Calculated properties

With PBEsol on HSE06 geometries, we obtain for a pair made of a Zn-for-Al substitution and a Hf-for-Al substitution in sapphire (aluminium oxide) (charge +1, spin 1/2, about C1 symmetry, nucleus: O with 3 Al at 1.82 to 1.94 Å and 1 Zn at 1.92 Å, 3.09 Å from the atom with the most spin) (remark: HSE06, which gave the structure, may spread the hole too far) a ¹⁷O isotropic hyperfine coupling constant of -3.45 MHz, an anisotropic part b of the ¹⁷O hyperfine interaction (A∥ = a_iso + 2b) of -10.2 MHz, an oxygen-17 quadrupole coupling constant (QCC) of 2.54 MHz and an atomic spin population (Voronoi partitioning) of 0.062 electrons.
With rev-vdW-DF2, we obtain for the bilayer with SnSe2 below and SnSSe above, AbC AcB stacking, SnSSe layered S-Sn-Se from the bottom (stacking notation starts at the bottom, capitals mark anions, common in-plane lattice imposed on the layers) (remark: not checked against measurements) a VBM relative to the vacuum level above of -5.822 eV and a vacuum-aligned CBM (top-side vacuum reference) of -5.401 eV.
Calculations on a pair made of a missing O atom and a Be-for-Ga substitution in monoclinic gallia (charge 0, spin 1/2, on the Ga site with 4 O at a mean 1.84 Å and the O site with 3 Ga at a mean 1.91 Å, about Cs symmetry, nucleus: Ga with 6 O at 1.93 to 2.12 Å, 3.08 Å from the atom with the most spin, mean of 2 alike) with HSE (remark: this charge is never the stable one; the isotropic part lacks core polarization) yield a principal value of A(⁶⁹Ga) closest to zero of 43.3 MHz, a ⁶⁹Ga principal hyperfine coupling constant (second largest in magnitude) of 43.5 MHz and a largest-magnitude principal value of the ⁶⁹Ga hyperfine tensor of 45.5 MHz.
With binary-encounter-Bethe (BEB) theory on G0W0 levels//ωB97X-D3(BJ), we obtain for gaseous GaMe2(PH3) (name: dimethyl(phosphine)gallium) (remark: not checked against measurements) a total electron impact ionisation cross-section at 8 eV of 0.497 Å², a total electron impact ionisation cross-section at 10 eV of 1.06 Å², a total electron impact ionisation cross-section at 12 eV of 1.91 Å², a total electron impact ionisation cross-section at 15 eV of 3.69 Å², a total electron impact ionisation cross-section at 20 eV of 7.39 Å² and a total electron impact ionisation cross-section at 30 eV of 12.2 Å².
With r²SCAN ΔSCF on r²SCAN+rVV10 geometries, we obtain for a C atom (in C2H6N; bonded to 3 H and N; one of 2 alike) of the adsorbed product of the step SiMe3* → SiMe2* + Me* (earlier: SiMe3(NMe2) dissociates at its bond to NMe2) on bare Pt(111) (coverage 0.94 per nm²) (remark: its lab check passed, but had no case like this; the program warned about the relaxation's electronic state; the product may have lower forms) a C 1s core-level binding energy relative to EF (calibrated against one experimental peak) of 284.84 eV.
Calculations on an In atom (bonded to 6 O; 3.15 Å from the defect) at interstitial H (charge -1; as a hydroxyl; nearest metals In at 2.6 Å, In at 2.6 Å, In at 2.7 Å, In at 2.7 Å and In at 3.1 Å) in amorphous oxide of In and Ga in the atomic ratio 3:1 with r²SCAN (remark: not checked against measurements; a learned potential made the glass; metals trap two of the electrons, and in HSE06 such forms are almost never as stable as charge +1; includes a lasting rearrangement of the glass; without the cell's charged background, about 0.2 eV higher per unit of positive charge; with the core hole its sign may differ) yield an initial-state In 1s core-level binding energy shift relative to the In average in the defect-free film of 0.02 eV and an initial-state ΔBE(In 1s) vs. the same atom without the defect of 0.04 eV.
Calculations on an O atom (bonded to 1 In and 3 Zn; 3.19 Å from the defect) at an O vacancy (charge +2; the missing O was bonded to 1 In and 3 Zn; nearest metals Zn at 2.3 Å, Zn at 2.3 Å, Zn at 2.5 Å, In at 2.5 Å and Zn at 3.1 Å) in amorphous In-Zn oxide (In:Zn = 1:3) with LAK on r²SCAN geometries (remark: such values missed their lab check; a learned potential made the glass; includes a lasting rearrangement of the glass) yield a ¹⁷O C_Q of -3.33 MHz.
Calculations on the band of the symmetric C-H stretch of CH3 bonded to O (3 modes per cell) at the reacting site after the step O-H* + Si(nPr)(OMe)3 → O-Si(OMe)3* + C3H8 on hydroxylated (101) face of α-cristobalite SiO2 with 4.9 OH nm⁻² present as single silanols (lateral cell size 1.6 nm²) with rev-vdW-DF2 (remark: not checked against measurements; the product may have lower forms) yield an infrared intensity per cell for polarization perpendicular to the surface of 34 km/mol.
Calculations on threefold-coordinated Si atom bonded to two Si and one O, close to the HfO2/Si(001) interface (0.4 Å into the Si from interface 1, the upper (001) face of Si against HfO2, total charge 0, reaction: Si-F + H2O → Si-OH + HF) with HSE (remark: one path at one site in one model; an end point may not be fully relaxed; not checked against measurements) yield a reaction energy of 0.68 eV.
Calculations on a pair made of a missing O atom and a W-for-Hf substitution in monoclinic hafnium dioxide (4-coordinate O site, mean O–Hf bond length 2.20 Å, spin-only moments 2 μB (charge +2) and 1 μB (charge +1), charge +2 in a higher-lying local minimum) with HISS (remark: such values missed their lab check) yield a Franck–Condon energy EFC in final charge state +2, from the ground-state geometry of initial charge state +1 of 1.16 eV, an electron–phonon coupling strength (Huang–Rhys factor) in charge state +2, from the geometry of charge state +1 of 43, an effective vibrational energy ħΩ of the charge +2 state along the +2/+1 configuration coordinate of 22 meV, a Franck–Condon energy EFC in final charge state +1, from the ground-state geometry of initial charge state +2 of 1.19 eV, an electron–phonon coupling strength (Huang–Rhys factor) in charge state +1, from the geometry of charge state +2 of 40 and an effective vibrational energy ħΩ of the charge +1 state along the +2/+1 configuration coordinate of 25 meV.
Calculations on AlI2* on Al-terminated D0₂₃ (tI16) ZrAl3(110) with rev-vdW-DF2 (remark: some starts fell apart, so it may be short-lived) yield a nearest surface Zr distance from adsorbate Al of 2.71 Å, a shortest bond between an Al atom of the adsorbate and an Al atom of the surface of 2.94 Å, a nearest surface Al distance from adsorbate I of 2.93 Å and a longest intra-adsorbate Al-I bond length of 2.67 Å.
With rev-vdW-DF2, we obtain for an interstitial hydrogen impurity just beneath the (100) face of molybdenum (15.1 H/nm² adlayer (12 per cell), weakest-bound atom placed in its most stable position 2.15 to 4.3 Å beneath the surface, all others adsorbed) (remark: this method missed its lab check on pure metals) an energy difference ΔE with respect to H at the surface adsorption site of 1.14 eV.
With r²SCAN+rVV10, we obtain for one Si atom on suspended monolayer h-BN with a tetravacancy from removing one N and its three nearest neighbours, its 6 edge atoms each passivated by one H (at the transition state for permeation) a total magnetic moment of 0.00 μB.
With RPBE on rescaled r²SCAN geometries, we obtain for (111) cleavage through a layer of interstitial H in metallic rhodium (Fm-3m, cubic) (1 H per 3 primitive in-plane unit cells (planar density 5.33 × 10¹⁴ cm⁻²), electrically neutral cell, fracture plane between layers initially 2.19 Å apart) (remark: may be of another magnetic state) a change in relaxed ideal work of fracture per H atom (energy at the new surface minus that in the bulk, negative if embrittling) of -0.74 eV and a relative shift of the relaxed separation work from the pure-crystal value of -16.9 %.
With r²SCAN+rVV10 on r²SCAN geometries, we obtain for an added La atom in a-SnO2 (Fermi level at the middle of the band gap) (remark: not checked against measurements; a learned potential made the glass) a minimum-energy charge state q of 3 e.
Calculations on the recoil ejection of SiH from the surface of 4H-SiC(0001), with one H on each top Si atom (kick 25° from the outward normal at a random open azimuth to the group SiH as a whole, which has 3 Si-C bonds to the surface and whose Si lies 1.49 Å below the highest atom, 0.98 nm² cell at 0 K, one trajectory after a recoil of 14.91 eV) with r²SCAN molecular dynamics yield a potential energy gained by the system at time 83.75 fs of 10.76 eV and a potential energy gained by the system at time 103.76 fs of 10.92 eV.
Calculations on a surface Ta atom (bonded to 5 N, and to N of the adsorbate; 0.3 Å below the adsorbate-free surface's top heavy atom; Ta-N 2.08 to 2.45 Å, Ta-adsorbate N 1.93 Å) beside reacted W(NtBu)2(NMe2)2 (split into C10H24N3W (on N and Ta) and C2H6N (on Ta)) on uncovered, distorted (100) face of TaN in its cubic phase (surface concentration Γ = 0.65 nm⁻²) with r²SCAN on r²SCAN+rVV10 geometries (remark: the thin slab distorts; the surface is metastable, as it has a lower form; other products may be lower) yield a Bader charge on Ta in the ground state of 2.31 e and a final-state partial charge on Ta from Bader analysis, including the charge of the core hole of 1.86 e.
With r²SCAN+rVV10//rev-vdW-DF2, we obtain for the reaction CH3CHCH2* → CH2CHCH2* + H* on Si-terminated PtSi(011) (axes b < a < c) precovered with 12.7 Pt per nm² (1.58 nm² cell) (remark: the same calculation in rev-vdW-DF2 missed its lab check on clean surfaces' barriers; the surface itself rearranges; the layer rearranges into a lower form than its reference; the layer has a lower arrangement that the search missed; counts from the reactant's rearranged layer; the layer is metastable) an Ea from the adsorbed reactant of 0.72 eV.
With r²SCAN+rVV10, we obtain for the reaction Si-H* + ZrI4 → Si-ZrI3* + HI (ligand exchange on a hydrogen-ended surface) on Si(100)-(2×1):H (one H per dimer atom) (periodic cell with a 1.18 nm² cross section) a new Zr-Si bond length in the product of 2.67 Å.
Calculations on thermal ALD of Cu on Cu(111) from Cu(P(CH3)3)Cp, then H2 (doses: 10 Pa for 2 s then 100 Pa for 10 s, with 5 s purges) with a mean-field microkinetic model on r²SCAN+rVV10//rev-vdW-DF2 (worse than guessing on published processes) (remark: this model missed its lab check; the precursor already loosens a ligand as it lands; the model has no sink for the precursor's carbon, so any that stays limits growth; no sign that the precursor is stable) yield a highest temperature of the ALD window, scanned from 50 to 400 °C of 400 °C.
With r²SCAN on HSE06 geometries, we obtain for a pair made of a F-for-N substitution and an As-for-N substitution in wurtzite gallium(III) nitride (P6_3mc, hexagonal) (charge +1, spin 1/2, about C1 symmetry, nucleus: Ga with 4 N at 1.93 to 1.95 Å, 5.1 Å from the atom with the most spin) (remark: this charge is never the stable one; the isotropic part lacks core polarization; in a test radical the isotropic part was over 25% off the all-electron value) an isotropic hyperfine parameter a(⁶⁹Ga) of 50.6 MHz and a b(⁶⁹Ga) (axial hf term, A∥ = a + 2b) of 3.32 MHz.
Calculations on substitutional Hf on an Ga site near the amorphous Al2O3/amorphous InGaZnO4 interface (0.4 Å from interface 2 in a-InGaZnO4, coordinated by 5 O) with r²SCAN (remark: one site in one model; shallow levels aren't counted) yield an only stable charge state within the gap of amorphous InGaZnO4 of 1 e.
Calculations on an extra Co atom in amorphous Hf2Si2O5N2 (charge 0, mean over cells' lowest sites) with r²SCAN (remark: this method missed its lab check; a learned potential made the glass) yield a nearest-neighbor distance of Co of 1.93 Å.
Calculations on gaseous Mo(CO)(N2) (name: carbonyl(dinitrogen)molybdenum) with G0W0@ωB97X-D3(BJ)//ωB97X-D3(BJ) (remark: not checked against measurements; a ground state's spin is unsure) yield a BE of occupied level 1 (levels counted from the highest, degeneracies grouped) of 6.2 eV, a BE of occupied level 2 (levels counted from the highest, degeneracies grouped) of 7.2 eV, a BE of occupied level 3 (levels counted from the highest, degeneracies grouped) of 7.5 eV, a BE of occupied level 4 (levels counted from the highest, degeneracies grouped) of 7.7 eV, a BE of occupied level 5 (levels counted from the highest, degeneracies grouped) of 8.1 eV and a BE of occupied level 6 (levels counted from the highest, degeneracies grouped) of 13.9 eV.